crystal	functional	remark	chemisorption or physisorption energy (negative if bound) [eV]	formation energy with respect to solid Al and gas-phase H2 [eV]
AlH3 adsorbed on the Al/Cu-terminated (101) surface of θ-CuAl2	r²SCAN+rVV10//rev-vdW-DF2	the same calculation in rev-vdW-DF2 missed its lab check	-1.81	-0.26